DFT results

1. Ca2Mg3La [P4/mmm], (110) surface, 11.0 Å film: r²SCAN+SOC work function 3.0 eV